Na8As2Se (C2/m) by r²SCAN+rVV10 -> mean Bader charge on sodium atoms 0.78 e, mean Bader charge on arsenic atoms -2.28 e, mean Bader charge on selenium atoms -1.72 e